Calculated properties

orthorhombic Sn$_{2}$Ni$_{3}$Sb (Cmcm, no. 63), (1 1 0) slab, d$_{slab}$ = 11.8 Å | DFT-r2SCAN | work function: 4.61 eV
tetragonal CuNiLaSi$_{2}$ (P4/nmm, no. 129), (1 0 0) slab, d$_{slab}$ = 8.2 Å | DFT-PBEsol | work function: 3.91 eV